Q: What does DFT (r2SCAN) give for Sc2Zn3Ge3 (#47)?
A: The modulus of rigidity (G) is 39.1 GPa, the Young's modulus is 102 GPa, the ν is 0.31, the ρ is 6.28 g/cc, the bulk modulus is 87.5 GPa and the universal anisotropy is 0.54.

Task: estimate the DFT (r2SCAN) result for Y4Rh3Zn (#47).
Answer: enthalpy of formation -0.75 eV per atom